DFT results

| crystal | system | functional | remark | result |
|---|---|---|---|---|
| amorphous mixed oxide of indium, gallium and zinc in the atomic proportions 2:1:1 | In atom (neighbours O at 2.12, 2.13, 2.15, 2.16 and 2.28 Å; nearest metal In at 3.08 Å; 2.23 Å from the defect) at an O vacancy (charge +1; the missing O was bonded to 2 In and 1 Ga; nearest metals In at 1.9 Å, Ga at 2.2 Å, In at 2.2 Å, Zn at 3.8 Å and In at 3.9 Å) | LAK on r2SCAN geometries | not checked against measurements; a learned potential made the glass; the isotropic part lacks core polarization; this form is never the stable one in HSE06 | isotropic ¹¹⁵In hyperfine coupling 36.0 MHz; principal ¹¹⁵In hyperfine value (smallest in size) 19.0 MHz; principal ¹¹⁵In hyperfine value (middle in size) 20.0 MHz; principal ¹¹⁵In hyperfine value (largest in size) 68.0 MHz |
| (001) SnF4 | reaction Sn(hfac)* + F* + Hhfac(g) → Sn(hfac)2* + HF(g) at a top Sn atom (originally bonded to 6 F), in-plane supercell area: 1.65 nm2 | rev-vdW-DF2//r2SCAN+rVV10 | not checked against measurements | reaction energy of the ligand's uptake 0.05 eV |
| an O vacancy in amorphous In-Ga oxide (In:Ga = 1:5) | mean over sites | HSE06 (relaxed in HSE06) | a learned potential made the glass; probably too shallow; leaves out levels buried in the valence band, so may be too shallow | filled Kohn-Sham defect level relative to the conduction band minimum (charge 0) -2.06 eV |
| Si(100)-(2×1), with one H on each dimer atom | reaction Si-H* + MoCl5 → Si-Cl* + MoHCl4 (ligand's swap with surface hydrogen), 1.18 nm² cell | transition-state theory on HSE06-D3(BJ)//r2SCAN+rVV10 with a CCSD(T) cluster correction | not checked against measurements | log10 of the rate of crossing the barrier in s⁻¹ (from the gas at 1 Torr, per free site, 100 °C) 1.6; log10 of the rate of crossing the barrier in s⁻¹ (from the gas at 1 Torr, per free site, 200 °C) 1.2; log10 of the rate of crossing the barrier in s⁻¹ (from the gas at 1 Torr, per free site, 300 °C) 1.0; log10 of the rate of crossing the barrier in s⁻¹ (from the gas at 1 Torr, per free site, 400 °C) 0.9; log10 of the rate constant of crossing the barrier in s⁻¹ (from the adsorbed state, 100 °C) 1.6; log10 of the rate constant of crossing the barrier in s⁻¹ (from the adsorbed state, 200 °C) 3.8 |